First-principles data

- Si dangling bond (backed by two Si and one O) with added H near the interface of HfO2/SiO2 on Si(001), top interface SiO₂/Si(001), no. 1, 0.6 Å on the Si side: HISS (remark: one site in one model; a lower structure may be missing; the same calculation in HSE06 missed its lab check) reaction energy ΔE for passivation with a reservoir of H₂ molecules (Fermi level in the middle of the silicon band gap, negative when exothermic) -1.34 eV
- V_O + H near the interface of a-HfO₂ on a-In₂O₃, within non-crystalline In₂O₃, 0.6 Å from interface no. 1: DFT (r2SCAN) (remark: one site in one model; a lower structure may be missing; the passivant doesn't stay bonded at the defect; includes a wider rearrangement of the stack; not checked against measurements) passivation energy with respect to molecular H₂ for E_F at midgap of amorphous In₂O₃ (exothermic < 0) -1.71 eV